According to transition-state theory on optB88-vdW//r2SCAN+rVV10, the reaction O-[C3H9Si]* + LaCp3 → O-La(C5H5)2* + [C3H9Si]C5H5 (LaCp3 = tris(cyclopentadienyl)lanthanum) at a full inhibitor layer of (dimethylamino)trimethylsilane (bound by SiMe3(NMe2) + H* → SiC3H9* + C2H7N; 2.8 per nm²) on amorphous SiO2 with 4.1 OH per nm² (1.45 nm² cell, gas at 10 Pa) (remark: not checked against measurements; a higher saddle may lie on the way; from a constrained structure, not a true saddle; one patch of a glass that a learned potential made; the slab has a lower form; the true top may be higher; with estimated vibrations) has a log10 of the net turnover frequency in s⁻¹ at 150 °C, neglecting competing reactions of -18.6, a log10 of the net turnover frequency in s⁻¹ at 250 °C, neglecting competing reactions of -15.4 and a log10 of the net turnover frequency in s⁻¹ at 350 °C, neglecting competing reactions of -13.2.

At the transition-state theory on optB88-vdW//r2SCAN+rVV10 level, the reaction [C6H5FN]* + HfCl4 → Cl* + [C6H5FN]HfCl3 at a full inhibitor layer of FC6H4NH2 (bound by FC6H4NH2 + OH* → C6H5NF* + H2O; 3.3 per nm²) on amorphous HfO2 with 6.7 OH/nm² (1.19 nm² slab cell, gas phase at 10 Pa) (remark: not checked against measurements; from a constrained structure, not a true saddle; in the adsorbed product the ligand only bridges to the surface; one patch of a glass that a learned potential made; the constraint may raise the top; with estimated vibrations) shows a log10 of the net turnover frequency in s⁻¹ at 150 °C, neglecting competing reactions of 0.9, a log10 of the net turnover frequency in s⁻¹ at 250 °C, neglecting competing reactions of 0.5 and a log10 of the net turnover frequency in s⁻¹ at 350 °C, neglecting competing reactions of 0.2.